{"formula": "distorted cubic TaN(100) without adsorbates", "case": "surface Ta atom (bonded to 5 N, and to C of the adsorbate; 0.6 Å below the adsorbate-free surface's top heavy atom) beside reacted hexafluorobutadiene (split into C4F2 (on N and Ta) and 4 × F (on Ta)), θ = 0.65 nm⁻²", "xc": "r2SCAN ΔSCF on r2SCAN+rVV10 geometries", "remark": "its lab check passed, but had no case like this; the thin slab distorts; the surface is metastable, as it has a lower form; the slab is probably too thin, so it may be 0.4 eV off; its calibration, in a metal, may not carry over; other products may be lower", "core-level Ta 4f7/2 binding energy (from the Fermi level, calibrated to one measured line) [eV]": 23.95}
{"formula": "Mg+W co-substituted ZrO₂ with the tetragonal P42/nmc structure (cation-site fractions: 3.12% Mg, 3.12% W)", "case": "fully relaxed, single Zr₃₀MgWO₆₄ SQS", "xc": "HSE06", "remark": "the same calculation in r2SCAN+rVV10 missed its lab check; the tetragonal cell is distorted, and is tetragonal only on average", "mean static permittivity (at fixed strain)": 57.4, "lowest principal static permittivity (at fixed strain)": 19.4, "middle principal static permittivity (at fixed strain)": 72.8, "highest principal static permittivity (at fixed strain)": 80.1}
{"formula": "hydroxylated α-cristobalite SiO₂(101) with 4.9 single silanols per nm²", "case": "reaction O-SiH(NMe2)2* + H2O + H2O → O-SiH(NMe2)(OH)* + HNMe2 + H2O (co-reactant's ligand exchange; following O-H* + SiH(NMe2)3 → O-SiH(NMe2)2* + HNMe2; the grafted Si is bonded to one O of the surface), in-plane supercell area 1.63 nm²", "xc": "transition-state theory on ωB97M-V//r2SCAN+rVV10 with a CCSD(T) cluster correction", "remark": "r2SCAN+rVV10 missed its lab check on barriers; the products lie above the transition state", "log10 of the rate constant of crossing the barrier in s⁻¹ (from the adsorbed state, 100 °C)": -4.0, "log10 of the rate constant of crossing the barrier in s⁻¹ (from the adsorbed state, 200 °C)": -1.0, "log10 of the rate constant of crossing the barrier in s⁻¹ (from the adsorbed state, 300 °C)": 1.0, "log10 of the rate constant of crossing the barrier in s⁻¹ (from the adsorbed state, 400 °C)": 2.4}
{"formula": "otherwise H-covered Si(110)", "case": "band of the bend of SiH bonded to Ge and two Si (2 modes per cell) at the reacting site before the step Cl* + H* → HCl(g) (at two bonded surface atoms (Ge-Cl and Ge-H)), 1.3 nm² cell", "xc": "r2SCAN+rVV10", "remark": "not checked against measurements; this method's intensities are noisy on Si and Ge, and weak ones by twofold or more", "infrared intensity (per cell, field normal to the surface) [km/mol]": 2.1}
{"formula": "4H-SiC", "sg": "P63mc", "case": "Co on C's site, 4H polytype, quasi-cubic (k) C site, charge -1, Co relaxed off the site, like an interstitial beside a vacancy, no free-carrier scattering, 1e20 defects/cm³, averaged over directions", "xc": "HSE06 (partly with r2SCAN force constants) + T-matrix and Boltzmann transport", "remark": "the same calculation in r2SCAN missed its lab check on dopants that give free carriers; the defect's scattering is probably a little low; from a small supercell, whose images affect the defect strongly", "lattice thermal conductivity at 300 K (with only the defect's force-constant change) [W/(m K)]": 179}
{"formula": "otherwise clean Ge(001)-2×1, with one Sn atom as the first atom's partner in its dimer", "case": "reaction H* + H* → H2(g) (recombinative desorption) at neighbouring atoms of two dimers in one row (Ge-H and Ge-H), 2.56 nm² cell", "xc": "RPBE//r2SCAN+rVV10", "remark": "not checked against measurements", "reaction energy (to the separated products) [eV]": 0.51, "reaction energy (to the adsorbed products, before desorption) [eV]": 0.54, "desorption energy of the gaseous product [eV]": -0.03}
{"formula": "the reaction Mo((CH3)3CN)* → MoN* + CH3C(CH3)CH3* on Mo/N-terminated β-Mo2N(001)", "xc": "harmonic transition-state theory on RPBE//rev-vdW-DF2", "remark": "the program warned about an electronic state; the barrier may be too low, as DFT didn't follow the whole path", "log10 of the forward rate constant in s⁻¹ (200 °C)": -0.5, "log10 of the forward rate constant in s⁻¹ (300 °C)": 1.9, "log10 of the forward rate constant in s⁻¹ (400 °C)": 3.6}
{"formula": "gas-phase reaction SiH2I2 → SiHI + HI", "xc": "CCSD(T)//PBE0-D3(BJ)", "reaction enthalpy at 298 K [kJ/mol]": 249.5}
{"formula": "Mo(CO)₄* on Mo(110)", "xc": "r2SCAN+rVV10//rev-vdW-DF2", "remark": "the same calculation in rev-vdW-DF2 missed its lab check", "formation energy (against Mo(s), CH4(g), H2O(g) and H2(g)) [eV]": 4.05}
{"formula": "SiFN(CH₃)₂(ads) → N(CH₃)₂(ads) + SiF(ads) on IrSi(011) with Si termination, axes b < a < c", "xc": "harmonic transition-state theory on rev-vdW-DF2", "remark": "this method missed its lab check on barriers", "log10 of the forward rate constant in s⁻¹ (200 °C)": 5.5, "log10 of the forward rate constant in s⁻¹ (300 °C)": 7.0, "log10 of the forward rate constant in s⁻¹ (400 °C)": 8.0, "log10 of the backward rate constant in s⁻¹ (300 °C, per site at unit coverages)": 11.2}
{"formula": "aqueous cleavage of the Si-O bond of Si(OSi(OH)3)2(OH)-OSi(OH)3 (a cluster model of SiO2) by OH⁻", "case": "3 extra explicit H2O, [etchant] = 1 M, associative pathway", "xc": "ωB97M-V/SMD//B3LYP-D4", "remark": "this method missed its lab check", "Gibbs energy barrier at 25 °C (largest rise from the reactants or any minimum reached first) [kJ/mol]": 62.8, "log10 of the Eyring rate per bond in s⁻¹ (25 °C, 1 mol/L of etchant)": 1.8, "log10 of the second-order Eyring rate constant per bond in L mol⁻¹ s⁻¹ (25 °C, dilute limit)": 9.7}
{"formula": "SiFI₃(ads) on the mixed Mo–Si termination of tetragonal MoSi₂(110)", "xc": "r2SCAN+rVV10//rev-vdW-DF2", "remark": "the same calculation in rev-vdW-DF2 missed its lab check", "adsorption energy (negative if bound) [eV]": -3.02, "formation energy (against HF(g), SiH4(g), HI(g) and H2(g)) [eV]": -6.35}
{"formula": "gas-phase reaction Ti(MeCp)H3 → Ti(MeCp)H2 + H", "xc": "PBE0-D3(BJ)", "remark": "not checked against measurements", "bond dissociation enthalpy at 298 K [kJ/mol]": 227.3, "reaction entropy at 298 K and 1 bar [J/(mol K)]": 132}
{"formula": "zincblende AsB", "case": "B-site Mg, -1 charge state, 1 × 10²⁰ defects per cm³, at 300 K within the relaxation time approximation, excluding scattering by free carriers", "xc": "PBEsol (partly with r2SCAN force constants) + T-matrix and Boltzmann transport", "remark": "the same calculation in r2SCAN missed its lab check on dopants that give free carriers", "phonon frequency (below which 50% of the heat is carried) [THz]": 2.3, "phonon mean free path (below which 50% of the heat is carried) [nm]": 270}
{"formula": "isolated Cu adatom on W(110) with 25% Ag in the top layer", "xc": "RPBE", "remark": "the same calculation in r2SCAN+rVV10 missed its lab check on metal adatoms; the added element's arrangement is assumed", "adsorption energy from the free atom (negative if bound) [eV]": -3.166}
{"formula": "amorphous InGaZnO₄ generated with a cooling rate of 270 K/ps", "case": "Zn atom (bonded to 4 O at 1.92 to 2.15 Å), quenched, defect-free, sample ID 5", "xc": "r2SCAN with semicore states", "remark": "such values missed their lab check; a learned potential made the glass", "quadrupole coupling C_Q of ⁶⁷Zn [MHz]": 13.2}
{"formula": "polar orthorhombic (Pca2_1) Hf₀.₅Zr₀.₅O₂, Sn on 6.25% of cation sites, uncompensated O vacancies on 1.56% of O sites", "case": "fully relaxed, single Hf₁₅Zr₁₅Sn₂O₆₃ SQS", "xc": "LDA", "remark": "not checked against measurements", "mean static permittivity (at fixed strain)": 23.3, "mean optical permittivity": 5.44, "static permittivity along the long axis a (at fixed strain)": 20.5, "static permittivity along b (at fixed strain)": 24.8, "static permittivity along the polar axis c (at fixed strain)": 24.4}
{"formula": "one In atom on free-standing monolayer 1H-MoS2 with Nb in place of one Mo", "case": "at the transition state for passing through", "xc": "r2SCAN+rVV10", "distance from the sheet's mid-plane [Å]": 1.26, "Bader charge of In [e]": 0.84, "Hirshfeld moment of In [μB]": 0.00, "net spin moment [μB]": 0, "shortest In-S distance [Å]": 2.25, "shortest In-Mo distance [Å]": 2.52}
{"formula": "an O vacancy in amorphous In-Ga-Zn oxide (In:Ga:Zn = 1:1:4)", "case": "156-atom sample no. 5", "xc": "r2SCAN + transition-state theory", "remark": "a learned potential made the glass; not checked against measurements; corrected for the glass's own relaxation", "activation energy of the defect's diffusivity (charge +2, 100 to 400 °C) [eV]": 1.23, "log10 of the diffusivity's Arrhenius prefactor in cm²/s (charge +2, 100 to 400 °C)": -1.8}
{"formula": "amorphous HfO2 between TaN(001) electrodes", "case": "O atom (bonded to 3 Hf at 2.07 to 2.21 Å; 4.2 Å into the amorphous HfO2 from the electrode's outer plane) in a stack", "xc": "r2SCAN", "remark": "one small model of the interface", "Bader charge of O (ground state) [e]": -1.36, "gain of electrons on the atom with a core hole (in the bands within about 1 eV of the Fermi level)": 0.00}
{"formula": "clean (100)-oriented TiN surface", "case": "reaction [C5H7O2]* + MoOF4 → F* + [C5H7O2]MoOF3* at a full inhibitor layer of acetylacetone (enol) (bound by Hacac → C5H7O2* + ½ H2; 3.4 per nm²), 1.78 nm² slab cell, gas phase at 10 Pa", "xc": "transition-state theory on optB88-vdW//r2SCAN+rVV10", "remark": "not checked against measurements; each molecule is taken to wait as the bound ion; its electronic state is in doubt; the adsorbed precursor is ionized, so this holds only at about one per cell; the product can fall back, so it assumes a further step that takes 1 s; with estimated vibrations", "log10 of the net rate per site in s⁻¹, ignoring competing reactions (250 °C)": -10.0, "log10 of the net rate per site in s⁻¹, ignoring competing reactions (400 °C)": -8.8, "log10 of the net rate per site in s⁻¹, ignoring competing reactions (550 °C)": -9.6}
{"formula": "initially bare Al(111), after adsorbing 10.9 H per nm²", "case": "0.83 nm² cell", "xc": "r2SCAN+rVV10", "remark": "a rebuilt layer, which a real surface needn't reach; from a provisional projection", "mean H-Al ICOHP (added H bonded to 2 Al) [eV]": -2.92, "mean H-Al bond order ICOBI (added H bonded to 2 Al)": 0.38}
{"formula": "o-HfO₂", "sg": "Pca2₁, no. 29", "case": "C-vacancy pair (C_O–Va_O), charge -1, spin 1/2, on the O site with 3 Hf at a mean 2.10 Å and the O site with 4 Hf at a mean 2.18 Å, about C1 symmetry, nucleus: O with 3 Hf at 2.06 to 2.16 Å, 2.09 Å from the atom with the most spin", "xc": "PBEsol on HSE06 geometries", "remark": "this charge is never the stable one; the electron may be partly the host's own", "isotropic ¹⁷O hyperfine coupling a [MHz]": -8.97, "axial ¹⁷O hyperfine coupling b (A∥ = a + 2b) [MHz]": -2.48, "quadrupole coupling eQVzz/h of ¹⁷O [MHz]": 1.03, "net spin on the atom (in its Voronoi cell) [electrons]": 0.040}
{"formula": "CH₃CH₂I* dissociation to CH₃CHI* + H* at the (111) surface of copper", "xc": "RPBE//rev-vdW-DF2", "remark": "not checked against measurements", "reaction energy (each species adsorbed separately) [eV]": 0.98}